Calculated properties

Within r2SCAN (on a learned potential's structures, which DFT didn't relax again where its forces were small, with any size correction from that potential's own relaxations), LiScO2 (I41/amd) (ion: Li, by: vacancy, directions: 1) is found to have a migration barrier for Li by vacancies of 0.78 eV.